First-principles data

Ti<sub>2</sub>Mo<sub>3</sub> [C2/m, no. 12]
functional: r2SCAN
average distance from the Ti site to its 14 nearest neighbors: 2.932 Å

TiWCoAl<sub>6</sub> [P2, no. 3]
functional: r2SCAN
average distance from the Ti site to its 14 nearest neighbors: 2.883 Å